First-principles data

At the HSE06 level, H interstitial in 2:1:1 (In:Ga:Zn) amorphous In-Ga-Zn oxide (remark: a learned potential made the glass; not checked against measurements; in r2SCAN it would probably ionise first at some sites) shows a standard deviation over sites of the lowest single-hop barrier (charge -1, H moves among the metals) of 0.29 eV.
According to r2SCAN, hydrogen interstitial (H_i) in amorphous In-Ga oxide with In:Ga = 1:5 (remark: a learned potential made the glass; not checked against measurements; in r2SCAN it would probably ionise first at some sites) has a standard deviation over sites of the lowest single-hop barrier (charge -1, H moves among the metals) of 0.32 eV.
According to r2SCAN, an O vacancy holding two H in amorphous In-Ga-Zn oxide (In:Ga:Zn = 1:3:6) (remark: a learned potential made the glass; not checked against measurements) has a standard deviation over sites of the lowest single-hop barrier (charge 0, from two H on metals to one H on metal and a hydroxyl) of 0.37 eV and a standard deviation over sites of the lowest single-hop barrier (charge 0, H moves among the metals) of 0.28 eV.
According to HSE06, missing oxygen atom in amorphous In-Ga-Zn oxide with In, Ga and Zn in the atomic ratio 1:1:4 (remark: a learned potential made the glass; not checked against measurements) has a standard deviation over sites of the lowest single-hop barrier (charge +2, the vacancy moves) of 0.32 eV.
According to HISS, H interstitial in 2:1:3 (In:Ga:Zn) amorphous In-Ga-Zn oxide (remark: a learned potential made the glass; not checked against measurements; in r2SCAN it would probably ionise first at some sites) has a standard deviation over sites of the lowest single-hop barrier (charge -1, H moves among the metals) of 0.30 eV.
At the HSE06 (relaxed in HSE06) level, hydrogen interstitial (H_i) in amorphous In-Ga oxide with In:Ga = 1:2 (remark: a learned potential made the glass; not checked against measurements; in r2SCAN it would probably ionise first at some sites; a larger cell would probably lower r2SCAN's barrier at most sites) shows a standard deviation over sites of the lowest single-hop barrier (charge -1, from H on metal to a hydroxyl) of 0.48 eV.
According to HSE06, an O vacancy holding two H in amorphous In-Zn oxide (In:Zn = 1:3) (remark: a learned potential made the glass; not checked against measurements) has a standard deviation over sites of the lowest single-hop barrier (charge 0, H moves among the metals) of 0.27 eV.
At the HSE06 (relaxed in HSE06) level, H interstitial in 3:1:2 (In:Ga:Zn) amorphous In-Ga-Zn oxide (remark: a learned potential made the glass; not checked against measurements) shows a standard deviation over sites of the lowest single-hop barrier (charge +1, the proton moves to another O) of 0.22 eV.
At the HSE06 (relaxed in HSE06) level, hydrogen interstitial (H_i) in amorphous In-Ga oxide with In:Ga = 2:1 (remark: a learned potential made the glass; not checked against measurements; in r2SCAN it would probably ionise first at some sites) shows a standard deviation over sites of the lowest single-hop barrier (charge -1, H moves among the metals) of 0.32 eV.
At the HSE06 level, an O vacancy holding one H in amorphous In-Ga oxide (In:Ga = 1:1) (remark: a learned potential made the glass; not checked against measurements; in r2SCAN it would probably ionise first at some sites) shows a standard deviation over sites of the lowest single-hop barrier (charge +1, from H on metal to a hydroxyl) of 0.30 eV and a standard deviation over sites of the lowest single-hop barrier (charge +1, H moves among the metals) of 0.76 eV.
According to r2SCAN, an O vacancy that has trapped two H in amorphous In–Zn oxide of composition In:Zn = 1:2 (remark: a learned potential made the glass; not checked against measurements) has a standard deviation over sites of the lowest single-hop barrier (charge 0, H moves among the metals) of 0.35 eV.
According to HSE06 (relaxed in HSE06), missing oxygen atom in amorphous In-Ga-Zn oxide with In, Ga and Zn in the atomic ratio 1:1:2 (remark: a learned potential made the glass; not checked against measurements) has a standard deviation over sites of the lowest single-hop barrier (charge +2, the vacancy moves) of 0.28 eV.
At the DD-PBE0 level, an O vacancy that has trapped two H in amorphous In–Zn oxide of composition In:Zn = 1:5 (remark: a learned potential made the glass; not checked against measurements; in r2SCAN it would probably ionise first at some sites) shows a standard deviation over sites of the lowest single-hop barrier (charge 0, H moves among the metals) of 0.22 eV.
At the HISS level, an O vacancy holding one H in amorphous Ga-Zn oxide (Ga:Zn = 5:1) (remark: a learned potential made the glass; not checked against measurements) shows a standard deviation over sites of the lowest single-hop barrier (charge +1, from H on metal to a hydroxyl) of 0.29 eV and a standard deviation over sites of the lowest single-hop barrier (charge +1, H moves among the metals) of 0.58 eV.
At the HSE06 level, oxygen vacancy in amorphous Ga–Zn–O (Ga:Zn = 2:1) (remark: a learned potential made the glass; not checked against measurements) shows a standard deviation over sites of the lowest single-hop barrier (charge +2, the vacancy moves) of 0.53 eV.
At the DD-PBE0 level, an O vacancy in amorphous In-Ga-Zn oxide (In:Ga:Zn = 10:1:1) (remark: a learned potential made the glass; not checked against measurements) shows a standard deviation over sites of the lowest single-hop barrier (charge +2, the vacancy moves) of 0.26 eV.